Formula, System, Theory, Remark, Length of the breaking Si-H bond in the transition state [angstrom], Magnitude of the TS imaginary frequency with the slab atoms held fixed [1/cm], net charge on the adsorbate at the saddle point (Bader partitioning) [e], Zero-point vibrational energy correction to the forward reaction barrier [eV]
the reaction SiH3N(CH3)2* → SiH2N(CH3)2* + H* on Ru/Si-terminated CsCl-type RuSi(110) precovered with 2.1 tmm per nm², "0.97 nm² cell, tmm: trimethylenemethane", rev-vdW-DF2, -, 3.27, 514, -0.07, -0.07
SiH3CH3* → SiH2CH3* + H* on the Si-terminated Mo3Si(110) surface with 7.4 CH3/nm² preadsorbed, 1.35 nm² cell, rev-vdW-DF2, "the layer has a lower arrangement that the search missed; the layer rearranges into a higher form than its reference, and a lower one may exist", 2.89, 414, -0.97, -0.04